Calculated properties

| Compound | Case | Theory | Remark | Initial-state contribution to the O 1s binding energy shift from the average over O atoms in the defect-free film [eV] | ΔEB(O 1s, initial state) with respect to the same site in the defect-free cell [eV] |
|---|---|---|---|---|---|
| a-InGaZnO4 cooled at a rate of 270 × 10¹² K/s | O atom (bonded to 2 In and 1 Ga; 2.98 Å from the defect) at an O vacancy holding two H (charge 0; as two H on metals; the missing O was bonded to 2 In and 1 Ga; nearest metals Ga at 1.8 Å, In at 2.3 Å, Zn at 2.8 Å, In at 2.9 Å and Zn at 3.5 Å) | r2SCAN | not checked against measurements; a learned potential made the glass; includes a lasting rearrangement of the glass; with the core hole its sign may differ | 0.12 | 0.05 |